Computed values

BaTi2Al20 in Fd-3m was studied in r2SCAN meta-GGA, where its total magnetic moment per atom equals 0.00 μB per atom.
Cu3Pd12SnS7 in R3m was studied in r²SCANh, where its total magnetic moment per atom equals 0.00 μB per atom.
GdLuAcO3N in Pnma was studied in r2SCAN meta-GGA, where its total magnetic moment per atom equals 0.00 μB per atom.
AgSb2Te3Cl in P21/m was studied in r²SCAN+rVV10, where its total magnetic moment per atom equals 0.00 μB per atom.
Within DFT (PBEsol), SrTi2N3 in Immm is found to have a total magnetic moment per atom of 0.00 μB per atom.
Within HSEsol, Sn2W3O8 in R3m is found to have a total magnetic moment per atom of 0.00 μB per atom.
Sr8MgGe4Ta3O24 in Pm-3m was studied in r2SCAN meta-GGA (remark: the magnetic order is undecided), where its total magnetic moment per atom equals 0.03 μB per atom.
Al5As3Se3 in Pmc21 was studied in r²SCAN+rVV10, where its total magnetic moment per atom equals 0.00 μB per atom.
Within HSE06 hybrid DFT, Ba3ScHfZrO8F in P4mm is found to have a total magnetic moment per atom of 0.00 μB per atom.
InRhO3 in Pnma was studied in r2SCAN meta-GGA, where its total magnetic moment per atom equals 0.00 μB per atom.
Within r2SCAN meta-GGA, MnRh2ZnSb in P4/nmm (remark: the magnetic order is undecided) is found to have a total magnetic moment per atom of 0.92 μB per atom.
Ti4V2Au5C5 in P63/mmc was studied in r2SCAN meta-GGA, where its total magnetic moment per atom equals 0.00 μB per atom.
Within r²SCAN+rVV10, Al2Te5 in C2/c is found to have a total magnetic moment per atom of 0.00 μB per atom.
CrSi11O25 in P1 was studied in r2SCAN meta-GGA, where its total magnetic moment per atom equals 0.00 μB per atom.
Within r²SCAN+U+rVV10, SrTiO3 in P63/mmc is found to have a total magnetic moment per atom of 0.00 μB per atom.
Within HSE06 hybrid DFT, Na2GaAlSe4 in I-42m is found to have a total magnetic moment per atom of 0.00 μB per atom.
Within r2SCAN meta-GGA, CeNiSb in P63/mmc is found to have a total magnetic moment per atom of 0.35 μB per atom.
CuSe in P63mc was studied in r2SCAN meta-GGA, where its total magnetic moment per atom equals 0.00 μB per atom.
Within r2SCAN meta-GGA, Cu3TiO4 in C2/m is found to have a total magnetic moment per atom of 0.00 μB per atom.
TlBO3 in Pnma was studied in r²SCAN+rVV10, where its total magnetic moment per atom equals 0.00 μB per atom.
SrCdSiSe4 in Ama2 was studied in r2SCAN meta-GGA, where its total magnetic moment per atom equals 0.00 μB per atom.
Cr2Mn2SiB4 in Immm was studied in r2SCAN meta-GGA (remark: the magnetic order is undecided), where its total magnetic moment per atom equals 0.45 μB per atom.
Within r2SCAN meta-GGA, Li6CdGe3Te2Se4S4 in C2 is found to have a total magnetic moment per atom of 0.00 μB per atom.
Within r2SCAN meta-GGA, LiBC in P63/mmc is found to have a total magnetic moment per atom of 0.00 μB per atom.
Zn5SbO7F in P213 was studied in HSE06 hybrid DFT, where its total magnetic moment per atom equals 0.00 μB per atom.
PtTa16Mo7O48 in Cm was studied in r²SCAN+U (remark: the magnetic order is undecided), where its total magnetic moment per atom equals 0.11 μB per atom.
Within r2SCAN meta-GGA, PbHf15O32 in P1 is found to have a total magnetic moment per atom of 0.00 μB per atom.
Ni21In2P6 in Fm-3m was studied in r2SCAN meta-GGA, where its total magnetic moment per atom equals 0.00 μB per atom.
Ge2Ru3O10 in P-421m was studied in r2SCAN meta-GGA, where its total magnetic moment per atom equals 0.00 μB per atom.
Within r²SCAN+rVV10, HgBe2Se3 in C2221 is found to have a total magnetic moment per atom of 0.00 μB per atom.
Within r2SCAN meta-GGA, Ti2W2Pt2C3 in P-3m1 is found to have a total magnetic moment per atom of 0.00 μB per atom.
Within r²SCAN+U, geikielite (MgTiO3) in R-3 is found to have a total magnetic moment per atom of 0.00 μB per atom.